Computed values

Q: What does r2SCAN+rVV10 give for H2O adsorbed on chlorinated α-Al2O3(0001), with 5.1 terminal Cl and 5.1 bridging OH per nm² (associative (non-dissociative) adsorption at 0.73 nm⁻²)?
A: The surface deformation energy is 0.90 eV, the adsorbate distortion energy is 0.02 eV, the ΔE_int of the deformed adsorbate and slab is -1.78 eV, the nonlocal dispersion contribution to the adsorption energy is -0.17 eV, the change in vibrational zero-point energy (ZPE) due to adsorption is 0.12 eV and the top harmonic vibrational wavenumber of the adsorbate is 3740 cm^-1.

Q: What does r2SCAN+rVV10 give for a free-standing (100) slab of tetragonal (P42/nmc) HfO2 with 10 cation layers (indices defined for lattice constants 3.6, 3.6, 5.2 Å, nothing adsorbed) (remark: not checked against measurements; it may have no barrier to the lower form; only metastable; the k-mesh can miss a band edge)?
A: The ionization energy averaged over both surfaces is 6.20 eV, the E_vac − E_CBM averaged over both faces is 2.33 eV and the computed VBM–CBM gap (counting any surface states) is 3.88 eV.

Q: What does rev-vdW-DF2 give for the reaction SiH2I* → SiHI* + H* on Mo(110)?
A: The Si–H distance in the transition state, breaking bond is 1.85 Å, the imaginary frequency of the transition state (magnitude, rigid slab) is 397 cm^-1, the q_ads(TS), net Bader charge is -0.62 e and the ΔZPE‡ (forward) is -0.08 eV.

Task: estimate the RPBE result for C at the coincidence interface of Ru(0001) with Si-terminated 3C-SiC(111) (one solute atom per 0.76 nm², matched at 4:3 surface cells, rotated by 30°, SiC strained by 1.4% and 1.4%) (remark: the same calculation in r2SCAN missed its lab check; an idealized interface, with no sites tried inside the SiC; includes a transfer of charge that parted faces wouldn't have).
Answer: change in Griffith work of interfacial separation per solute atom (Rice-Wang, negative if embrittling), solute on the SiC fracture surface -0.37 eV

Task: estimate the transition-state theory on HSE06-D3(BJ)//r2SCAN+rVV10 result for the etch step (*Si)3Si• + SF6(g) → (*Si)3SiF + SF5(g) (the dangling bond taking F from SF6) on Si(111), with one H on each top Si atom (1.15 nm² cell) (remark: this method missed its lab check on barriers; semilocal DFT tends to lower or remove radicals' barriers).
Answer: log₁₀[r(1 Torr, 25 °C)/s⁻¹] for reaction from the gas phase (r per free site) -2.1, log₁₀[r(1 Torr, 250 °C)/s⁻¹] for reaction from the gas phase (r per free site) 0.5, log₁₀[r(1 Torr, 600 °C)/s⁻¹] for reaction from the gas phase (r per free site) 2.0, log10 k (k in s⁻¹, reaction from the adsorbed state, 25 °C) 5.6 and log10 k (k in s⁻¹, reaction from the adsorbed state, 250 °C) 9.0

Q: What does RPBE//r2SCAN+rVV10 give for an AlN(10-10) slab with 6.5 HBr per nm² adsorbed on its originally bare surface (0.93 nm^2 surface supercell)?
A: The vacuum level offset between the modified and unmodified surfaces (modified minus unmodified), referenced to the bulk-like region of the slab is 2.04 eV.

Task: estimate the harmonic transition-state theory on rev-vdW-DF2 result for the reaction CH3C* → CH2C* + H* on Ni-terminated δ-Ni2Si(100) (axes b < a < c) (remark: this method missed its lab check on barriers).
Answer: base-10 logarithm of the forward reaction rate constant in s⁻¹ at 200 °C 9.3, base-10 logarithm of the forward reaction rate constant in s⁻¹ at 300 °C 10.0, base-10 logarithm of the forward reaction rate constant in s⁻¹ at 400 °C 10.4 and log10 of the backward rate constant in site⁻¹ s⁻¹ at 300 °C and unit coverages 9.2

Q: What does r2SCAN+rVV10 give for a single Ru atom adsorbed on monolayer MoS2 (adsorption only, no surface reaction) (remark: this method missed its lab check)?
A: The single-atom adsorption strength relative to the gas-phase atom (higher = more strongly bound) is 2.84 eV.

Task: estimate the r²SCAN result for an Cu atom dissolved interstitially in amorphous Si4O5N2 (averaged over the lowest-energy site in each cell) (remark: not checked against measurements; a learned potential made the glass; a charge between them is left out, as it didn't stay on the guest).
Answer: (−/+) defect level above the top of the valence band 2.55 eV

Q: What does optB88-vdW//rev-vdW-DF2 give for bond cleavage in NH3* to yield NH2* and H* on Rh(111) with an acetylacetonate adlayer of 1.3 ligands nm⁻² (1.57 nm² cell, acac: acetylacetonate) (remark: not checked against measurements)?
A: The reaction energy with each species adsorbed separately is 0.34 eV.

Task: estimate the rev-vdW-DF2 result for SiH3 adsorbed on Si-terminated NiSi2(111) precovered with 3.3 (EtCp) per nm² (cell cross-section 1.54 nm^2) (remark: this method missed its lab check on clean surfaces; the layer has a lower arrangement that the search missed; the search may have missed a lower arrangement of the layer; the clean surface's cell may differ in width).
Answer: ΔE_ads relative to the clean surface (positive = weaker adsorption) 0.49 eV

Task: estimate the DD-RSH-CAM result for Sr on Y's site in cubic Y2O3 (space group Ia-3) (on the 8a site with 6 O neighbours at a mean 2.28 Å) (remark: a lower state may be missing; this method missed its lab check on levels).
Answer: zero-phonon line for electron capture in charge state 0 5.17 eV, lattice relaxation energy for electron capture by the 0 charge state 1.36 eV, average phonon energy ⟨ħω⟩ for electron trapping at a defect of charge 0 48 meV, lower bound to the Huang-Rhys S factor for electron capture at a centre in charge state 0 28.5, classical ΔEb for nonradiative electron capture at charge 0 2.65 eV and peak emission energy Eem for electron capture at charge 0 (if radiative) 3.80 eV